DFT results

formula & space group & system & theory & remark & formation energy from the elements [eV per atom] \\
\hline
MgAgZnSb & F-43m & - & SevenNet-l3i5 (machine-learned potential) & - & 0.03 \\
RbCu4S3 & P4/mmm & - & TPSS & doubtful: it includes the strain energy of another functional's geometry & -0.36 \\
B$_{12}$GePb & P4/mmm & - & PBE & - & 0.22 \\
CsAgF2 & P4/mmm & - & PBE+D3 & - & -1.84 \\
SSe$_{2}$Zn$_{3}$ & Immm & - & r²SCAN & - & -0.57 \\
Cu$_{7}$Mo$_{3}$Ti$_{3}$ & R3m & - & PET-OMat-S (machine-learned potential) & - & 0.06 \\
CsLaNb$_{2}$O$_{7}$ & P4/mmm & - & MACE-MPA-0 (machine-learned potential) & - & -2.93 \\
I$_{4}$MgSr & R$\bar{3}$m & - & PBE & - & -1.28 \\
In$_{2}$MgS$_{6}$Ti & R3 & - & PBEsol & - & -0.93 \\
CdS$_{2}$Zn & R3m & - & LDA & - & -0.77 \\
C$_{2}$CdInSc & P$\bar{4}$m2 & - & PBEsol & - & 0.84 \\
murdochite-type MnNi$_{6}$O$_{8}$ & Fm$\bar{3}$m & - & PBE+U & - & -1.38 \\
Ni$_{3}$RuSi$_{4}$ & Pm & - & LDA & doubtful: it includes the strain energy of another functional's geometry & -0.61 \\
InBNP & Pmm2 & - & rev-vdW-DF2 & - & 0.57 \\
hexagonal Co$_{2}$Ge & - & - & revPBE & - & -0.06 \\
GePd$_{4}$Si$_{3}$ & Cmc2$_{1}$ & - & AM05 & - & -0.61 \\
Ge3Si2C3 & P3m1 & - & r²SCAN & doubtful: it includes the strain energy of another functional's geometry & 1.09 \\
In₂GaAlSe₆ & P6̄m2 & - & PBE+D3 & doubtful: it includes the strain energy of another functional's geometry & -0.50 \\
C$_{2}$CuN$_{2}$Te$_{2}$ & - & atomically thin sheet & MACE-MPA-0 (machine-learned potential) & - & 0.35 \\
WV7N8 & P-3m1 & - & PET-OMat-S (machine-learned potential) & - & -1.01 \\
CHfN$_{3}$Ti$_{3}$ & R3m & - & PBE & - & -1.53 \\
S$_{4}$SnV & Cmmm & - & PBEsol & - & -0.47 \\
NbTaTe$_{4}$ & P$\bar{6}$m2 & - & optB88-vdW & doubtful: it includes the strain energy of another functional's geometry & -0.35 \\
Hf$_{3}$N$_{4}$Zr & Cmmm & - & MACE-MPA-0 (machine-learned potential) & - & -1.80 \\